With r2SCAN+U, we obtain for Pb3FeAs8O24 [P2/m] (remark: the magnetic order is undecided) a magnetization M of 0.11 μB per atom.

Calculations on Cs7PdAsP [Amm2] with DFT-r2SCAN yield a formation energy from the elements of -0.29 eV per atom.

Calculations on FeSr2O3Br [P4/nmm, No. 129] with DFT-PBE yield a magnetization M of 0.00 μB per atom.

Calculations on Cs2SiSe3 [C2/m, No. 12] with DFT-PBE yield a formation energy from the elements of -1.02 eV per atom.